DFT results

PBEsol predicts that CaFeSi2 (Cmcm, orthorhombic) (at 5 gigapascals) has a calculated band gap Eg of 0.0 eV. AM05 predicts that Pd3Au2Ga2 (C2/m, monoclinic) (remark: doubtful: it includes the strain energy of another functional's geometry) has a formation energy per atom of -0.4 eV atom⁻¹. r²SCAN+SOC predicts that TiMnPdCd (Pmmm, orthorhombic) (+1.5% biaxial strain parallel to (010)) (remark: doubtful) has a calculated band gap Eg of 0.0 eV. PBEsol predicts that CoPt6In (P4/mmm, tetragonal) (remark: not the ground state) has a mean density of states in a window of roughly ±0.2 eV centred on EF of 1.159 states/eV per atom, a degree of spin polarisation around EF of -24.72 %, a Voigt–Reuss–Hill shear modulus of 74.93 GPa, a VRH-averaged elastic modulus E of 203.9 GPa, an elastic stiffness constant C11 of 320.1 GPa and an elastic stiffness constant C12 of 214.8 GPa. CHGNet 0.3.0 (machine-learned potential) gives anti-ReO3-type sodium nitride a polycrystalline longitudinal sound velocity of 5.623 km s⁻¹, a polycrystalline shear wave velocity of 2.230 km s⁻¹ and a Debye temperature from elastic wave velocities of 253.8 K. PBEsol gives ordered Ge0.9Sn0.1 (I-4, tetragonal) a V/N of 24 A^3/atom. PBEsol predicts that Ti6MoCu (Pmmm, orthorhombic) (remark: doubtful: it relaxed to a cell whose proportions differ from the given one's by over 8%) has a V/N of 16 A^3/atom. PET-MAD-S 1.6 (machine-learned potential) gives Zr2Pt3 (Cmcm, orthorhombic) a lowest Γ-point phonon frequency excluding acoustic modes (imaginary reported as negative) of 49.22 1/cm. SevenNet-l3i5 (machine-learned potential) gives LuCu6Se8 (Fm-3m) (remark: without LO-TO splitting) a highest Γ-point phonon frequency of 200 1/cm. PBEsol gives ZnSc2CSn (P4/mmm, tetragonal) a compression modulus of 109 GPa. r²SCAN+rVV10 predicts that Sn2PtTe6 (P-3m1, trigonal) has a mean density of states in a window of roughly ±0.2 eV centred on EF of 0.332 states/eV per atom. HSEsol predicts that IrIn4 (Im-3m, cubic) (remark: doubtful) has a mean density of states in a window of roughly ±0.2 eV centred on EF of 0.647 states/eV per atom. r²SCAN+D4 gives Al2SeSCl2 (Pm, monoclinic) (-1.2% axial strain in the [010] direction) an effective mass of electrons of 0.47 mₑ. HSE06+D3 gives C10H7I2NO3S (P-1, triclinic) a V/N of 14 A^3/atom. PBEsol predicts that Ag5Pt2 (I4/mmm, tetragonal) (in the unit cell of Ag5Cu2) has a compression modulus of 214 GPa. LDA gives ZrP2O6H2 (P-3m1, trigonal) (remark: doubtful) a harmonic average of the effective mass of holes over crystal directions of 1.860 mₑ.